First-principles data

DFT (r2SCAN) run on Rb4TeO5 in P-1, #2 (remark: or more) finished: effective hole mass mh* along the direction of largest mass = 50 m₀
DFT (r2SCAN) run on yttrium zirconate (Y2Zr2O7) in Fd-3m, #227 finished: effective hole mass mh* along the direction of largest mass = 1.53 m₀, splitting between the top two valence bands at the VBM = 0.00 eV, smallest energy separation to the next band among states near the valence band maximum = 0.00 eV, energy separation between the VBM and the opposite-spin valence band edge = 0.00 eV
r2SCAN+rVV10 run on Pb12Bi2Se15 in I4/m, #87 finished: effective hole mass mh* along the direction of largest mass = 0.30 m₀, splitting between the top two valence bands at the VBM = 0.47 eV, smallest energy separation to the next band among states near the valence band maximum = 0.15 eV, energy separation between the VBM and the opposite-spin valence band edge = 0.00 eV
DFT (r2SCAN) run on Tl2Si2O5 in Pbcn, #60 finished: effective hole mass mh* along the direction of largest mass = 2.76 m₀, splitting between the top two valence bands at the VBM = 0.17 eV, smallest energy separation to the next band among states near the valence band maximum = 0.00 eV, energy separation between the VBM and the opposite-spin valence band edge = 0.00 eV
a calculation of effective masses (r2SCAN on HSE06's structure, without spin-orbit coupling) run on NaBi4Mg2O4F9 in Cc, #9 (remark: or more) finished: effective hole mass mh* along the direction of largest mass = 50 m₀
r2SCAN+rVV10 run on SrPdO3 in Pnma, #62 finished: effective hole mass mh* along the direction of largest mass = 6.96 m₀, splitting between the top two valence bands at the VBM = 0.06 eV, smallest energy separation to the next band among states near the valence band maximum = 0.00 eV, energy separation between the VBM and the opposite-spin valence band edge = 0.00 eV
DFT (r2SCAN) run on CaGaB2O5(OH) in Pna21, #33 (remark: or more) finished: effective hole mass mh* along the direction of largest mass = 50 m₀
DFT (r2SCAN) run on lead(II) sulfide (PbS) in P4/ncc, #130 finished: effective hole mass mh* along the direction of largest mass = 2.21 m₀, splitting between the top two valence bands at the VBM = 0.07 eV, smallest energy separation to the next band among states near the valence band maximum = 0.00 eV, energy separation between the VBM and the opposite-spin valence band edge = 0.00 eV [experimental value: PbS (Fm-3m): hole mass 0.1 m_e]
DFT (r2SCAN) run on Ra2PbTiO6 in P4mm, #99 (remark: or more) finished: effective hole mass mh* along the direction of largest mass = 50 m₀
a calculation of effective masses (r2SCAN on HSE06's structure, without spin-orbit coupling) run on HgTa3O7F3 in Amm2 (remark: or more) finished: effective hole mass mh* along the direction of largest mass = 50 m₀
DFT (r2SCAN) run on Sr2OCl2 in Ibam, #72 (remark: or more) finished: effective hole mass mh* along the direction of largest mass = 50 m₀
r2SCAN+rVV10 run on Ge3W4S11 in P-3, #147 (remark: or more) finished: effective hole mass mh* along the direction of largest mass = 50 m₀
r2SCAN+rVV10 run on Hf3TeSe5 in P31m, #157 finished: effective hole mass mh* along the direction of largest mass = 2.01 m₀, splitting between the top two valence bands at the VBM = 0.00 eV, smallest energy separation to the next band among states near the valence band maximum = 0.00 eV, energy separation between the VBM and the opposite-spin valence band edge = 0.00 eV
DFT (r2SCAN) run on Zn2GaGeI3 in Pmm2 (remark: or more) finished: effective hole mass mh* along the direction of largest mass = 50 m₀
DFT (r2SCAN) run on Tl2Pd3PtSe6 in R-3m, #166 finished: effective hole mass mh* along the direction of largest mass = 2.04 m₀, splitting between the top two valence bands at the VBM = 0.76 eV, smallest energy separation to the next band among states near the valence band maximum = 0.24 eV, energy separation between the VBM and the opposite-spin valence band edge = 0.00 eV
r2SCAN+rVV10 run on PtAsP in P213 finished: effective hole mass mh* along the direction of largest mass = 0.23 m₀, splitting between the top two valence bands at the VBM = 0.91 eV, smallest energy separation to the next band among states near the valence band maximum = 0.55 eV, energy separation between the VBM and the opposite-spin valence band edge = 0.00 eV